InIrSe3 [R-3]; HSE06; theoretical energy band gap 0.77 eV
Al2 Mg1 Pt9 [P4/mmm, #123]; r²SCAN; abs(C$_{Q}$) for Al 0.379 MHz; highest pure quadrupole resonance frequency of aluminum 0.114 MHz